Calculated properties

* Pt$_{3}$Ti$_{2}$ZrSi$_{3}$ (P3m1), -2% biaxial strain parallel to (0001): PET-OMat-S+D3(BJ) (machine-learned potential) volume 17 Å³ per atom
* PbBeMgGeAs$_{4}$ (C2): rev-vdW-DF2 (remark: doubtful: it includes the strain energy of another functional's geometry) formation energy -0.1 eV per atom